DFT results

Within r2SCAN molecular dynamics, the recoil ejection of Cl from the surface of Si0.5Ge0.5(100)-2×1:H (one per dimer atom) after H→Cl exchange at 3.3 per nm² (5.075 eV Cl recoil perpendicular to and away from the surface, outermost site, 1 Cl–Si surface bond, cell area 1.22 nm², 0 K, one run) is found to have a restoring force F acting on the recoiling Cl atom at 10.13 fs of 2.56 eV/Å, a restoring force F acting on the recoiling Cl atom at 22.36 fs of 2.30 eV/Å, a restoring force F acting on the recoiling Cl atom at 35.56 fs of 1.87 eV/Å, a restoring force F acting on the recoiling Cl atom at 53.16 fs of 1.36 eV/Å and a restoring force F acting on the recoiling Cl atom at 77.36 fs of 0.45 eV/Å.
Within r2SCAN molecular dynamics, the recoil ejection of Cl from the surface of aminated monoclinic HfO2(001), with 3.8 bridging NH2 and 3.8 bridging OH per nm², then modified (added HCl: 1.9 per nm²) (kick along the outward normal to the Cl atom, which has 2 Cl-Hf bonds to the surface and lies 0.96 Å below the highest atom, 1.06 nm² cell at 0 K, one trajectory after a recoil of 6.975 eV) is found to have a restoring force F acting on the recoiling Cl atom at 65.68 fs of 0.74 eV/Å, a restoring force F acting on the recoiling Cl atom at 77.68 fs of 0.68 eV/Å, a restoring force F acting on the recoiling Cl atom at 89.68 fs of 0.63 eV/Å and a restoring force F acting on the recoiling Cl atom at 101.68 fs of 0.56 eV/Å.
Within r2SCAN molecular dynamics, the recoil ejection of Cl from the surface of initially bare cubic TaN(100), then modified (N replaced by 3 Cl: 2.6 per nm²) (4.493 eV Cl recoil perpendicular to and away from the surface, outermost site, 1 Cl–Ta surface bond, cell area 0.77 nm², 0 K, one run) is found to have a restoring force F acting on the recoiling Cl atom at 10.61 fs of 2.55 eV/Å, a restoring force F acting on the recoiling Cl atom at 23.95 fs of 2.08 eV/Å, a restoring force F acting on the recoiling Cl atom at 40.26 fs of 1.27 eV/Å, a restoring force F acting on the recoiling Cl atom at 59.91 fs of 0.62 eV/Å and a restoring force F acting on the recoiling Cl atom at 82.36 fs of 0.31 eV/Å.